Computed values

amorphous In-Ga-Zn oxide (In:Ga:Zn = 1:1:4), O vacancy holding one H (charge 0; as H on metal; the missing O was bonded to 1 In and 2 Zn; nearest metals Zn at 1.8 Å, Zn at 1.9 Å, In at 2.5 Å, Zn at 2.8 Å and In at 3.0 Å)
functional: LAK on r2SCAN geometries
remark: not checked against measurements; a learned potential made the glass; this form is never the stable one in HSE06
standard deviation of the full EPR spectrum due to In, Ga and H hyperfine splittings: 682.7 mT
residual In, Ga and H hyperfine-induced ESR width without the dominant nucleus (SD of the full spectrum about its centre): 2.4 mT
spin-density participation ratio normalised to a cell of about 160 atoms: 0.029

amorphous In-Ga-Zn oxide (In:Ga:Zn = 4:1:1), O vacancy with one H 2.9 Å away (charge 0; as H on metal; the missing O was bonded to 3 In and 1 Zn; the metals nearest to the vacant site are In at 2.1 Å, In at 2.2 Å, Zn at 2.3 Å, In at 2.3 Å and In at 3.6 Å)
functional: HSE06 on r2SCAN geometries
remark: not checked against measurements; a learned potential made the glass; it may ionize in a larger cell; this form is never the stable one in HSE06
standard deviation of the full EPR spectrum due to In, Ga and H hyperfine splittings: 319.4 mT
residual In, Ga and H hyperfine-induced ESR width without the dominant nucleus (SD of the full spectrum about its centre): 56.0 mT
spin-density participation ratio normalised to a cell of about 170 atoms: 0.060

a-InZnO (In:Zn = 5:1), interstitial H (charge 0; with a neutral H atom or a hole on O)
functional: r2SCAN meta-GGA
remark: not checked against measurements; a learned potential made the glass; such forms are almost never the stable ones; most sites ionize in HSE06
σ of the entire EPR pattern (In, Ga and H hfs), avg. of 4 sites: 30.3 mT
second-moment width √M_2 of the whole EPR spectrum from In, Ga and H hyperfine couplings (lowest of 4 sites): 21.4 mT
rms width of the whole ESR spectrum from In, Ga and H hyperfine splittings (largest of 4 sites): 48.8 mT
1σ dispersion across 4 sites of the root-mean-square width of the complete electron paramagnetic resonance spectrum from In, Ga and H hyperfine couplings: 12.6 mT

a-GaZnO (Ga:Zn = 1:2), O vacancy holding one H (charge 0; as H on metal; the missing O was bonded to 2 Ga and 1 Zn; nearest metals Zn at 1.6 Å, Ga at 1.9 Å, Ga at 2.1 Å, Zn at 3.1 Å and Zn at 3.5 Å)
functional: r2SCAN meta-GGA
remark: not checked against measurements; a learned potential made the glass; this form is never the stable one in HSE06
standard deviation of the full EPR spectrum due to In, Ga and H hyperfine splittings: 81.4 mT
residual In, Ga and H hyperfine-induced ESR width without the dominant nucleus (SD of the full spectrum about its centre): 5.6 mT
spin-density participation ratio normalised to a cell of about 160 atoms: 0.041